Computed values

* orthorhombic PdPt$_{5}$Ga$_{2}$ [No. 55]: DFT (r2SCAN) nearest-neighbour bond length d(Pt–Ga) 2.74 Å, nearest-neighbour bond length d(Pd–Ga) 2.75 Å, smallest platinum–platinum separation d$_{min}$ 2.75 Å
* BaAuIn2Sn [I4mm]: DFT (r2SCAN) R at λ = 450 nm 61 %, R at λ = 550 nm 56 %, R at λ = 633 nm 61 %, R at λ = 650 nm 61 %